Q: What does HSE06 on r²SCAN geometries give for an O atom (bonded to 2 In and 2 Zn; 3.97 Å from the defect) at interstitial H (charge -1; as a hydroxyl; nearest metals Ga at 2.4 Å, In at 2.5 Å, Zn at 2.6 Å, In at 2.7 Å and Zn at 2.7 Å) in amorphous InGaZnO4 quenched at 270 K/ps (remark: such values missed their lab check; a learned potential made the glass; it may ionize in a larger cell; metals trap two of the electrons, and in HSE06 such forms are almost never as stable as charge +1; includes a lasting rearrangement of the glass)?
A: The quadrupole coupling C_Q of ¹⁷O is 2.72 MHz.